Simulation summary

amorphous SiO2 surface at a coverage of 4.1 OH per nm², Al atom (bonded to 3 Cl, and to O of the surface) of intact adsorbed AlCl3, adsorbed at a surface density of 0.69 × 10¹⁴ per cm² | r2SCAN+rVV10 (remark: one small patch, and a learned potential made the glass; the surface is metastable, as it has a lower form) | shortest bond length Al-Cl 2.09 Å | longest bond length Al-Cl 2.15 Å | bond length Al-O (to the surface) 1.85 Å | height above the adsorbate-free surface's top heavy atom 1.6 Å
Cl-covered Si(100)-p(2×1) with all dimers doubly occupied (one Cl per dimer Si), Al atom (bonded to 3 Cl, and to Cl of the surface) of intact adsorbed AlCl3, adsorbed at a surface density of 0.85 × 10¹⁴ per cm² | r2SCAN+rVV10 | shortest bond length Al-Cl 2.08 Å | longest bond length Al-Cl 2.09 Å | bond length Al-Cl (to the surface) 2.56 Å | height above the adsorbate-free surface's top heavy atom 2.3 Å
Ir(111)-(2×2) with 0.25 ML of O in fcc sites, Al atom (in AlCl2; bonded to 2 Cl, and to O and Ir of the surface) of reacted AlMeCl2 (split into AlCl2 (on Ir and O) and CH3 (on O)), adsorbed at a surface density of 0.98 × 10¹⁴ per cm² | r2SCAN+rVV10 (remark: other products may be lower) | shortest bond length Al-Cl 2.10 Å | longest bond length Al-Cl 2.25 Å | bond length Al-O (to the surface) 1.79 Å | bond length Al-Ir (to the surface) 2.46 Å | height above the adsorbate-free surface's top heavy atom 1.0 Å